Simulation summary

r2SCAN+rVV10 predicts that pseudomorphic Nb on bare cubic TaN(100) (remark: this method missed its lab check on wetting; depends on the slab's thickness, as the crystal is unstable; includes a change of the substrate itself; a soft, vacancy-free slab, unlike the real crystal) has a layer 2 addition energy per atom, relative to the equilibrium bulk metal of -0.02 eV.